compound  symmetry  case  method  remark  result
BaAg3Te3  R-3  -  DFT-HSE06  -  density of states within about 0.4 eV of the Fermi level 0.516 states/eV per atom
UIr2Si2  P4/nmm  (100) surface, 8.1 Å film  MACE-MPA-0 (machine-learned potential)  not the ground state  surface energy 1.8 J/m2